Formula	Case	Functional	Remark	Result
O-vacancy defect near the interface of an amorphous HfO2 film on amorphous In3GaZn2O8	distance from interface 1 into the amorphous In3GaZn2O8: 6.4 Å	HISS	one site in one model; one charge is only metastable; the glass itself may hold the carrier; a lower structure may be missing; the same calculation in HSE06 missed its lab check	transition level above valence band of amorphous In3GaZn2O8 (+2/0) 3.53 eV
near-interface Al_In in an a-Al2O3/a-In3GaZn2O8 stack	distance from interface 1 into the amorphous In3GaZn2O8: 2.3 Å	HSE06	one site in one model; a metastable level; the glass itself may hold the carrier; this method missed its lab check	transition level above valence band of amorphous In3GaZn2O8 (+1/0) 0.89 eV